DFT results

When FeRh2Pd (space group R-3m) is calculated with r2SCAN, the site-resolved magnetic moment (Fe) is 3.25 μ_B, the site-resolved magnetic moment (Rh) is 0.50 μ_B and the site-resolved magnetic moment (Pd) is 0.09 μ_B.
We ran r2SCAN on tetragonal Hf2Pt2Sn (space group #127) and found that its interband contribution to ε2 at 0.5 eV is 22, its interband contribution to ε2 at 0.75 eV is 30, its interband contribution to ε2 at 1 eV is 48, its interband contribution to ε2 at 1.25 eV is 32, its interband contribution to ε2 at 1.5 eV is 24 and its interband contribution to ε2 at 2 eV is 22.
We ran r2SCAN on triclinic Co2Ni2Pt7 (space group #2) and found that its Co 3d PDOS at EF (states/eV/Co atom) is 1.03, its Ni 3d PDOS at EF (states/eV/Ni atom) is 0.88 and its Pt 5d PDOS at EF (states/eV/Pt atom) is 0.57.
When rhombohedral Ca3EuBr8 (space group #166) is calculated with r²SCAN+rVV10, the convex hull distance ΔE_hull is 21 meV atom⁻¹, the cohesive energy is 4.03 eV per atom and the crystal density is 3.83 g/cc.
When tetragonal LaRhGa4Ge2 (space group #123) is calculated with r2SCAN, the bare conduction-electron plasma energy Ep is 3.84 eV, the lowest principal unscreened plasma frequency is 3.57 eV, the energy of the lowest plasmon mode is 15.14 eV, the Q_LSP (−ε′/ε″) at 633 nm is 0.06, the solar absorptance αs (opaque) is 38 % and the visible light transmission (VLT) through a 10 nm film is 21 %.
When tetragonal MgZr2Ga9 (space group #123) is calculated with r2SCAN, the density of states at the Fermi energy is 0.41 per eV per atom.
We ran r2SCAN on tetragonal Ba2ScPd4Sn3 (space group #115) and found that its unscreened plasma frequency is 3.17 eV, its vF,rms is 4.32 ×10⁵ m/s, its product of electrical resistivity ρ and carrier mean free path λ is 22.3 ×10⁻¹⁶ Ω m², its minimum plasma frequency is 1.70 eV, its largest principal plasma frequency is 3.69 eV and its best-axis ρλ is 16.6 ×10⁻¹⁶ Ω m².
We ran r²SCAN+rVV10 on orthorhombic SrEuGeSe4 (space group #40) and found that its convex hull distance ΔE_hull is 19 meV atom⁻¹, its cohesive energy is 4.23 eV per atom and its crystal density is 5.29 g/cc.
When monoclinic C13H5F5O2 (space group #4) is calculated with r²SCAN+rVV10, the n-type DOS effective mass is 12 mₑ, the conduction band effective density of states Nc at 300 K is 1.1e+21 cm^-3, the energy distance from the lowest conduction band to the next is 0.00 eV, the mh is 10 mₑ, the density of states effective mass of holes is 13 mₑ and the Nv at 300 K is 1.2e+21 cm^-3.
We ran HSE06 on triclinic Zr11VO24 (space group #1) and found that its magnitude of the largest V magnetic moment within atomic spheres is 0.76 μ_B.
When orthorhombic ErGa (space group #63) is calculated with r2SCAN, the 11 component of the elastic stiffness tensor in Voigt notation is 121 GPa, the 12 component of the elastic stiffness tensor in Voigt notation is 45.6 GPa, the 13 component of the elastic stiffness tensor in Voigt notation is 56.4 GPa, the 22 component of the elastic stiffness tensor in Voigt notation is 155 GPa, the 23 component of the elastic stiffness tensor in Voigt notation is 38.4 GPa and the 33 component of the elastic stiffness tensor in Voigt notation is 133 GPa.
We ran r2SCAN on tetragonal Sr2Au4ZnAl3 (space group #115) and found that its density of states at the Fermi level with spin-orbit coupling is 0.48 per eV per atom.
We ran HSE06 on monoclinic C6H5IO (space group #14) and found that its computed E_gap is 3.23 eV.
We ran r2SCAN on cubic YbSiO3 (space group #221) and found that its absorption cross section per unit volume of a small sphere in water from 400 to 700 nm is 4.0 μm²/μm³ and its absorption cross section per unit volume of a small sphere in water from 700 to 1350 nm is 1.6 μm²/μm³.
We ran r2SCAN on orthorhombic Y4Ga3Sn (space group #44) and found that its shortest Ga–Ga distance is 2.66 Å, its closest Ga–Sn contact distance is 2.77 Å and its closest Y–Ga contact distance is 3.03 Å.
When monoclinic Na2Ag2US4 (space group #12) is calculated with r2SCAN, the occupied S 3p band centre relative to the VBM is -3.24 eV.